Simulation summary

formula  symmetry  case  method  remark  result  measured
BaMgAu2Sn  No. 119  -  DFT (PBEsol)  -  single-crystal elastic constant C33 81.56 GPa; single-crystal elastic constant C44 26.19 GPa; Hill-averaged Poisson ratio 0.359; aggregate compressional wave velocity V_P 3.165 km/s; v_t (polycrystal) 1.483 km/s; θ_D^el 170.3 K  -
Ba2AgMg  No. 38  -  DFT (PBEsol)  -  average volume per atom 37.9 A^3/atom  -
Na2Fe2OSe2  I4/mmm  -  DFT (PBEsol)  -  DOS within ~0.2 eV of E_F 0.641 states/eV per atom; spin polarization ratio near the Fermi energy -39.56 %; Voigt–Reuss–Hill shear modulus 27.44 GPa; Young's modulus (Voigt–Reuss–Hill average) 69.02 GPa; single-crystal elastic constant C11 99.67 GPa; single-crystal elastic constant C12 39.46 GPa  -
1T-PdSe2  -  -  DFT (PBEsol)  -  DOS within ~0.2 eV of E_F 0.414 states/eV per atom  -
PbO2  No. 12  -  HSE06 hybrid DFT  -  E_f -0.71 eV/atom  PbO2 (tetragonal, P42/mnm): formation enthalpy -277.4 kJ/mol, or -0.9584 eV/atom (298 K)
Cu3PSe4  I-42m  -  optPBE-vdW  -  bulk modulus K 60 GPa  -
ordered Cd0.6Zn0.4S0.8Te0.2  No. 160  -  r2SCAN meta-GGA  -  effective mass of electrons 0.15 m0  -
Na2SrPbCl6  No. 146  -  r2SCAN meta-GGA  -  total (electronic + ionic) dielectric constant 7.9  -
NiO2  No. 186  biaxially strained by -0.75% in the (0001) plane  vdW-DF-cx  doubtful: it relaxed to a cell whose proportions differ from the given one's by over 8%  E(ε) − E(0) 1.292 meV per atom; average in-plane stress (σ_xx + σ_yy)/2 (tensile > 0) -3.030 GPa  -
ordered HgSnAs1.5Sb0.5  No. 5  -  MACE-MPA-0 (machine-learned potential)  without LO-TO splitting  maximum zone-center phonon frequency (no LO-TO splitting) 188 cm^-1  -
KSrSCl  R3m  -  DFT-LDA  -  effective mass of electrons 0.37 m0  -
H2Ba2SOI2  No. 8  -  vdW-DF2  without LO-TO splitting  maximum zone-center phonon frequency (no LO-TO splitting) 3440 cm^-1  -